compound, space group, method, calculated energy gap [eV]
Co3Ga2Al, P4/mmm, BEEF-vdW, 0.00